crystal & symmetry & case & theory & remark & result & measured \\
\hline
cobalt(II) oxide & P4$_{2}$/mmc, no. 131 & - & AM05 & - & density of states within about 0.2 eV of the Fermi energy 1.187 states/eV per atom; mean Fermi speed 1.479 10⁵ m/s; spin polarisation near the Fermi level -64.06 %; maximum site-projected spin moment 0.516 μB & CoO (rock salt, Fm-3m): ordered moment 3.7 μB (for Co) \\
PtTe2 & P-3m1 & +2% biaxial strain in the (0001) plane, other dimensions held & DFT-r2SCAN & - & density of states within about 0.2 eV of the Fermi energy 0.396 states/eV per atom; mean Fermi speed 4.777 10⁵ m/s; elastic strain energy 12.13 meV atom⁻¹; ⟨σ$_{∥}$⟩ (tension positive) 3.627 GPa & - \\
Rb2Sc2Sb2S & I4/mmm & - & LAK & - & density of states within about 0.2 eV of the Fermi energy 0.175 states/eV per atom & - \\
Pt$_{7}$Cu & Fm$\bar{3}$m, no. 225 & ε_[111] = +1%, uniaxial & DFT-PBEsol & - & density of states within about 0.2 eV of the Fermi energy 1.220 states/eV per atom; elastic strain energy 1.255 meV atom⁻¹; uniaxial tensile stress (negative in compression) 2.775 GPa & - \\
Hf$_{4}$TiMo & Amm2, no. 38 & at 8 GPa & optB88-vdW & - & density of states within about 0.2 eV of the Fermi energy 1.204 states/eV per atom & - \\
diiron silicide & P$\bar{3}$m1, no. 164 & - & DFT-r2SCAN & doubtful & density of states within about 0.2 eV of the Fermi energy 0.355 states/eV per atom; spin polarisation near the Fermi level 69.51 %; maximum site-projected spin moment 2.763 μB & - \\
PtHg$_{5}$ & P$\bar{6}$2m, no. 189 & - & rev-vdW-DF2 & - & density of states within about 0.2 eV of the Fermi energy 0.336 states/eV per atom & - \\
TiRhAuSn & F$\bar{4}$3m, no. 216 & constrained to the TiRhCuSn lattice & DFT-PBEsol & - & density of states within about 0.2 eV of the Fermi energy 0.691 states/eV per atom; mean Fermi speed 3.084 10⁵ m/s & - \\
ZrVW & Imma, no. 74 & ε_[001] = +1.2%, uniaxial & DFT-r2SCAN & - & density of states within about 0.2 eV of the Fermi energy 1.199 states/eV per atom; elastic strain energy 0.782 meV atom⁻¹; uniaxial tensile stress (negative in compression) 1.376 GPa & - \\
CaAg$_{2}$PbSSe$_{3}$ & P1, no. 1 & - & DFT-r2SCAN & - & density of states within about 0.2 eV of the Fermi energy 0.454 states/eV per atom & - \\
Pt$_{4}$Cu$_{3}$Sn & I4/mmm, no. 139 & - & DFT-HSE06 & - & density of states within about 0.2 eV of the Fermi energy 0.266 states/eV per atom & - \\
Au$_{3}$B$_{2}$ & Imma, no. 74 & constrained to the Ir$_{3}$B$_{2}$ lattice & DFT-PBEsol & - & density of states within about 0.2 eV of the Fermi energy 0.343 states/eV per atom & - \\
molybdenum monocarbide & F$\bar{4}$3m, no. 216 & - & DFT-PBEsol & - & density of states within about 0.2 eV of the Fermi energy 0.600 states/eV per atom; mean Fermi speed 3.749 10⁵ m/s; energy per atom referenced to the WC-type structure 683.2 meV atom⁻¹ & - \\
Ir$_{4}$Ru$_{5}$ & I4/mmm, no. 139 & - & DFT-r2SCAN & - & density of states within about 0.2 eV of the Fermi energy 0.966 states/eV per atom & - \\
Nb3Ru & Pm-3n & -0.5% uniaxial strain along [111] & r2SCAN+rVV10 & - & density of states within about 0.2 eV of the Fermi energy 0.662 states/eV per atom; elastic strain energy 0.217 meV atom⁻¹; uniaxial tensile stress (negative in compression) -0.828 GPa & - \\
MAX-phase Zr$_{2}$InN & - & [0001]–[1$\bar{1}$00] shear strain: +4.5% & MS-B86bl & - & density of states within about 0.2 eV of the Fermi energy 0.405 states/eV per atom & - \\